Calculated properties

O vacancy with 2 added F atoms near the amorphous HfO₂/amorphous InGaZn₄O₇ interface, 1.8 Å from interface 1 on the amorphous InGaZn₄O₇ side / HSE06 hybrid DFT (remark: one site in one model; shallow levels aren't counted) / lowest-formation-energy charge state across the whole amorphous InGaZn₄O₇ band gap: 0.00 e
oxygen vacancy near the a-Al₂O₃/a-InGaZn₄O₇ interface, layer: amorphous Al₂O₃, distance from interface 1: 5.2 Å, bonded atoms: 3 Al / TASK (remark: one site in one model; shallow levels aren't counted; a nearby site is lower; a lower state of another sort isn't counted; includes a wider rearrangement of the stack; a lower structure may be missing) / lowest-formation-energy charge state across the whole amorphous InGaZn₄O₇ band gap: 2 e